First-principles data

* pair of neutral Fe and Pt atoms in vacuum, lowest-lying state found, measured from the free-atom dissociation limit: scalar-relativistic MP2 (remark: not checked against measurements; lacks spin-orbit coupling, which matters here) energy relative to the separated atoms at R = 1 Å 145.1 eV, energy relative to the separated atoms at R = 1.1 Å 87.20 eV, energy relative to the separated atoms at R = 1.2 Å 52.14 eV, energy relative to the separated atoms at R = 1.3 Å 31.16 eV, energy relative to the separated atoms at R = 1.5 Å 10.29 eV
* OH-terminated amorphous SiO₂ (4.1 OH nm⁻²), surface Si atom (bonded to 3 O, and to C of the adsorbate; 1.4 Å below the adsorbate-free surface's top heavy atom) beside reacted CF2 (inserted into a surface Si-O bond), surface coverage 0.69 nm⁻²: HSE06 ΔSCF on r²SCAN+rVV10 geometries (remark: its lab check passed, but had no case like this; one small patch, and a learned potential made the glass; the surface is metastable, as it has a lower form; other products may be lower) E_B(Si 2p3/2) (adsorbate-free surface E_vac = 0, calibrated to one experimental line) 108.41 eV, Si 2p3/2 BE shift from the substrate signal -0.50 eV
* InGaZnO₄ (indium gallium zinc oxide) (space group P2/m, monoclinic), Sn–vacancy complex (Sn_Ga–V_O), ordered cation arrangement, at the O site with 1 Ga and 3 In nearest neighbours, mean distance 2.15 Å, net magnetization 0 μB in charge state +3 and 1 μB in charge state +2, metastable structure in charge state +2: DFT-HSE06 (remark: one charge is never the lowest (negative U); the pair isn't bound at some charges; one vibration describes it poorly; from an extrapolated curve; such values missed their lab check) electron–phonon coupling strength (Huang–Rhys factor) in charge state +2, from the geometry of charge state +3 49
* MoCl₅ + NH₃ + H₂ thermal ALD of Mo on an Mo(110) substrate, reactants dosed in the order listed, doses: 10 Pa for 2 s then 100 Pa for 10 s then 100 Pa for 10 s, with 5 s purges: a mean-field microkinetic model on rev-vdW-DF2 (worse than guessing on published processes) (remark: this model missed its lab check; no growth of Mo, with solid Mo2N favoured; that may be false, as this functional puts deposition too far uphill) net Mo deposition per ALD cycle at 400 °C 0.052 atoms/nm²